First-principles data

We ran HSE06 on the (010) facet of K₃OCl in Pnma (terminated by KCl over K, from the bulk band edges) and found that its conduction band minimum below the vacuum level is 0.78 eV.
We ran r²SCAN on the (110) facet of Cu₂InGaS₄ in I4̄ (terminated by CuInS₂ over S, from the bulk band edges) and found that its conduction band minimum below the vacuum level is 4.42 eV.
When Sc_Zr in Zr₃N₄ in Pnma (4c site (0.23, 0.25, 0.85), in equilibrium with the host's decomposition products) is calculated with r2SCAN with HSE06 band edges, the ΔEf(q = 0) with the Fermi energy at the VBM is 2.05 eV and the ΔEf(q = -1) with the Fermi energy at the VBM is 2.05 eV.
We ran r2SCAN+rVV10 on the (10-1) surface of Sb2Se3 in P21/m (ending in Se over SbSe2) and found that its calculated Eg,surf is 0.32 eV.